oxygen vacancy in amorphous In–W–O (In:W = 14:1), averaged over sites by r2SCAN meta-GGA (remark: a learned potential made the glass; not checked against measurements; the RPA puts such levels lower in energy; single trapped electrons weren't searched, and may be lower in hybrids; some of its traps are shallow in r2SCAN, and may ionise in a larger cell; leaves out sites that trap nothing; at some sites another trap is over 1 eV lower) → (0/+2) transition level below the conduction band -0.79 eV, CTL (+2/0) depth from the CBM, including any downhill hop at each charge -0.90 eV, depth of the +2/0 charge-transition level below the conduction-band minimum, same site for both charge states -0.39 eV
O interstitial in amorphous In-Ga-O (In:Ga = 2:1), where the defect of charge 0 is a peroxide species, first O coordinated to Ga at 2.07 Å and In at 2.31 and 2.55 Å, second to In at 2.14 and 2.19 Å by DD-PBE0 (remark: a learned potential made the glass; not checked against measurements, and a related check on crystals missed; a single hole may be bound too weakly; one site in one model) → (−1/0) acceptor level below the conduction band 0.70 eV, (−1/0) acceptor level above the valence band 2.52 eV